{"formula": "W at the coincidence interface of Mo(001) with TiN(001)", "case": "one solute atom per 0.79 nm², matched at 8:9 surface cells, rotated by 45°, TiN strained by -0.7% and -0.7%", "xc": "RPBE", "remark": "the same calculation in r2SCAN missed its lab check; an idealized interface, with no sites tried inside the TiN", "ΔW_sep per solute atom (Rice-Wang), solute on the TiN fracture surface, negative for embrittlement [eV]": 4.78}
{"formula": "antimony at the Σ5 (210)[001] symmetric tilt grain boundary in fcc copper", "case": "solute coverage of one atom per 0.86 nm²", "xc": "r2SCAN", "remark": "only its sign was checked against measurements", "change in Griffith work of interfacial separation per solute atom (Rice-Wang, negative if embrittling), solute kept at the site where cleavage finds it [eV]": -1.43, "change in work of separation per unit area (solute left in its as-cleaved position) [J m⁻²]": -0.27}